Gallium on the germanium site in orthorhombic Ti₂MoGe₂Si₄ (C222) (1 in 8) was studied in BEEF-vdW (remark: doubtful: it includes the strain energy of another functional's geometry), where its substitution energy equals 0.0 eV.
A neutral aluminum monovacancy (site 1 of 2) in tetragonal Al₃B₂As₅ (I4̄m2) (50-atom cell) was studied in HSE06 (remark: doubtful: the moment doesn't fit the electron count, so bands are partly filled on this k-mesh), where its theoretical widest gap in the density of states around E_F equals 0.451 eV, its theoretical HOMO-LUMO gap equals 0.000 eV, its M_tot per cell equals 0.503 Bohr magnetons and its maximum site-projected spin moment equals 0.090 Bohr magnetons.
The (100) surface of Ag4Cu (P4/nmm) (4.3 Å film) was studied in HSE06 (remark: doubtful: the cell's symmetry or starting geometry may have kept it from a lower structure), where its work function equals 4.1 eV.
A (100)-oriented slab of Rb₂NbO₃F (about 10 Å thick, with Cs for the outermost Rb) was studied in PBEsol, where its mean nearest-neighbour (NN) spacing equals 2.199 Å, its distance between the outermost atomic planes equals 8.781 Å and its substituent–host NN distance in the slab equals 2.837 Å.
A (100)-oriented surface of tetragonal Sr₄Sb₂N (I4/mmm) (5.0 Å film) was studied in HSE06, where its work function equals 3.6 eV.
A (110)-oriented surface of tetragonal Zr₅AgIn₄ (P4/mmm) (8.8 Å film) was studied in vdW-DF3-opt1, where its N(E) within ~0.2 eV of E_F equals 1.107 states/eV per atom.
A (110)-oriented surface of monoclinic Mg₃ZnAl (C2/m) (4.2 Å film) was studied in PET-OMat-S (machine-learned potential), where its γ_surf equals 0.6 J m-2.
Within r2SCAN, the (100) surface of InAl2As2Sb (I-4m2) (4.2 Å film) is found to have a γ_surf of 0.6 J m-2.
Phosphorus on the selenium site (site 1 of 4) in trigonal Mg₃Cd₃Se₄Te₂ (P3m1) (1 in 16) was studied in r2SCAN+D3(BJ) (remark: doubtful: the moment doesn't fit the electron count, so bands are partly filled on this k-mesh), where its theoretical widest gap in the density of states around E_F equals 1.242 eV and its theoretical HOMO-LUMO gap equals 0.000 eV.
Within HSE06, the (111) surface of Ca6Mg2O (Fm-3m) (11.7 Å film) is found to have a N(E) within ~0.2 eV of E_F of 0.570 states/eV per atom.
Within r2SCAN, bromine on the selenium site in chalcopyrite AgGaSe₂ (1 in 16) is found to have a substitution energy of 1.1 eV.
A (100)-oriented surface of tetragonal RbNaO (P4/nmm) (4.0 Å film) was studied in HSE06, where its γ_surf equals 0.2 J m-2.
Within PBEsol, a (101̄1)-oriented surface of hexagonal LaYO₃ (P6/mmm) (4.0 Å film) is found to have a γ_surf of 0.7 J m-2.
A neutral gallium monovacancy (next to 2 Ga and 8 Ti) in monoclinic Ti₅Ga₃ (C2/c) (32-atom cell) was studied in PBEsol (remark: doubtful: it relaxed to a cell whose proportions differ from the given one's by over 8%), where its N(E) within ~0.4 eV of E_F equals 1.127 states/eV per atom, its spin polarization ratio near the Fermi energy equals -4.59 %, its M_tot per cell equals 9.739 Bohr magnetons and its maximum site-projected spin moment equals 0.669 Bohr magnetons.
Within PET-OMat-S (machine-learned potential), Pd2Au3CuSn6 (P-3m1) is found to have an E_form of -0.3 eV/atom.
Within PBEsol, NbPt9Zn2 (P4/mmm) is found to have a N(E) within ~0.4 eV of E_F of 0.598 states/eV per atom.